{"compound": "baddeleyite (O2Zr)", "system": "Sc_Zr, charge +1, spin 1, about C1 symmetry, nucleus: O with 3 Zr at 2.06 to 2.14 Å, 2.73 Å from the atom with the most spin", "method": "r²SCAN on HSE06 geometries", "remark": "a lower, rearranged state exists", "e²qQ/h for ¹⁷O [MHz]": 0.92, "spin density integrated over the atom's Voronoi cell [electrons]": 0.053}
{"compound": "monoclinic HfO2", "space_group": "P21/c", "system": "La on Hf's site next to interstitial Li, charge +2, spin 1, about C1 symmetry, nucleus: O with 3 Hf at 2.11 to 2.26 Å, 1 O at 2.22 Å and 1 Li at 2.26 Å, 2.22 Å from the atom with the most spin", "method": "r²SCAN on HSE06 geometries", "e²qQ/h for ¹⁷O [MHz]": -6.51, "spin density integrated over the atom's Voronoi cell [electrons]": 0.400}